Task: estimate the optB88-vdW result for cubic BN (under uniaxial strain of -2.4% in the [001] direction).
Answer: energy difference ΔE with respect to the unstrained lattice 8.028 meV/atom and uniaxial stress (tension positive) -17.38 GPa